DFT results

tetragonal CaMg₁₄MnO₁₆ [P4/mmm]
functional: HSE06
theoretical E_gap: 4.1 eV

MgMnV2O6 [C2/c]
functional: r2SCAN+U
theoretical E_gap: 0.8 eV

trigonal Cs₃RbAg₂F₉ [P3̄m1]
functional: HSE06
theoretical E_gap: 1.0 eV

orthorhombic Cs₃NaTe₂ [Ibam]
functional: HSE06
theoretical E_gap: 2.6 eV

tetragonal Ag₂BiSbTe₄ [I4̄m2]
functional: HSE06
theoretical E_gap: 0.0 eV

monoclinic C₆H₁₄ClNO₆ [P2₁]
functional: HSE06
theoretical E_gap: 7.2 eV

orthorhombic HfZr₁₄Ti [Amm2]
functional: r²SCAN
theoretical E_gap: 0.0 eV

RbKRuBr6 [C2]
functional: r2SCAN+rVV10
theoretical E_gap: 0.6 eV

orthorhombic Ba₂Cu₃O₅ [Immm]
functional: HSE06
theoretical E_gap: 0.0 eV

monoclinic Na₂Ca₂ReO₆ [C2/m]
functional: HSE06
theoretical E_gap: 1.5 eV

triclinic Sm₃Os₂O₁₀ [P1̄]
functional: HSE06
remark: 4f levels left out
theoretical E_gap: 0.1 eV

orthorhombic Sr₂GdCu₂GaO₇ [Ima2]
functional: HSE06
theoretical E_gap: 2.8 eV

triclinic GaPSeS₃ [P1]
functional: HSE06
theoretical E_gap: 3.1 eV

monoclinic LiTi₃O₆ [Cm]
functional: r2SCAN+U
theoretical E_gap: 0.6 eV

triclinic Mn₂CrO₄ [P1̄]
functional: HSE06
theoretical E_gap: 2.3 eV

orthorhombic FeTaO₄ [Cmmm]
functional: r2SCAN+U
theoretical E_gap: 2.3 eV

monoclinic Tl₃MoBr₇ [Cm]
functional: r2SCAN+U+rVV10
theoretical E_gap: 0.1 eV

cubic Li₁₂Mg₃Si₄ [I4̄3d]
functional: HSE06
theoretical E_gap: 0.0 eV

Nd2CuO4 [Cmce]
functional: HSE06
remark: 4f levels left out
theoretical E_gap: 3.3 eV

orthorhombic Li₂SrUCl₈ [Cmmm]
functional: HSE06
theoretical E_gap: 3.3 eV

orthorhombic Ba₄RhSbO₈ [Cmmm]
functional: HSE06
theoretical E_gap: 1.9 eV

monoclinic Na₃ScF₇ [Cm]
functional: HSE06
theoretical E_gap: 0.0 eV

CdMoPoO6 [P-421m]
functional: HSE06
theoretical E_gap: 4.1 eV

monoclinic Ba₂La₃NpN₆ [C2/m]
functional: HSE06
theoretical E_gap: 0.4 eV

orthorhombic CrBAsO [Pmc2₁]
functional: HSE06
theoretical E_gap: 0.0 eV

Zr5CuSn3 [P63/mcm]
functional: r²SCAN
theoretical E_gap: 0.0 eV

triclinic Na₂CoSi₄O₁₀ [P1̄]
functional: r2SCAN+U
theoretical E_gap: 3.7 eV

orthorhombic Au₂Al [Cmc2₁]
functional: r²SCAN
theoretical E_gap: 0.0 eV
observed: Au2Al (phase not stated): band gap = 0 eV (metallic, no gap)

YAg2ScO4 [P-3m1]
functional: HSE06
theoretical E_gap: 3.7 eV

monoclinic Na₄BeF₆ [Cc]
functional: HSE06
theoretical E_gap: 8.1 eV

tetragonal Cr₂Rh₃Cu [P4/mmm]
functional: r²SCAN
theoretical E_gap: 0.0 eV

cubic Zr₃ZnN [Pm3̄m]
functional: r²SCAN
theoretical E_gap: 0.0 eV